Computed values

SrMgZn2 [R-3m], on the lattice of SrMgCu2 by HSE06 => lowest optical phonon at the zone centre (negative if imaginary) 90.44 cm⁻¹